r2SCAN molecular dynamics gives the recoil ejection of GeH2 from the surface of (100)-oriented Si₀.₅Ge₀.₅ (2×1 reconstruction, starting termination of one H per dimer atom, subsequent HCl uptake of 2.4 nm⁻²) (individual trajectory after a 5.174 eV surface-normal kick toward the vacuum on GeH₂ as a whole, linked to the slab by 2 Ge–Ge bonds, its Ge located 3.11 Å below the uppermost atom, 1.22 nm² cell at 0 K) a magnetic moment within the GeH2's atomic spheres (at 16.19 fs) of 0.00 μB, a magnetic moment within the GeH2's atomic spheres (at 31.59 fs) of 0.00 μB, a magnetic moment within the GeH2's atomic spheres (at 53.59 fs) of 0.00 μB, a magnetic moment within the GeH2's atomic spheres (at 91.53 fs) of 0.00 μB, a magnetic moment within the GeH2's atomic spheres (at 146.98 fs) of 0.00 μB and a magnetic moment within the GeH2's atomic spheres (at 196.54 fs) of 0.00 μB.